Calculated properties

formula & case & functional & average effective coordination number of Li & mean interatomic distance from Li to its bonded neighbors [Å] & average effective coordination number of Hf & mean interatomic distance from Hf to its bonded neighbors [Å] & average effective coordination number of O & mean interatomic distance from O to its bonded neighbors [Å] \\
\hline
lithium-doped HfO$_2$, antipolar orthorhombic phase (Pbca), 6.25% of cation sites doped, 4.69% of oxygen sites vacant as compensation & stress-free, one quasi-random Hf30Li2O61 cell & r2SCAN+rVV10 & 4.4 & 2.075 & 6.6 & 2.121 & 3.4 & 2.119 \\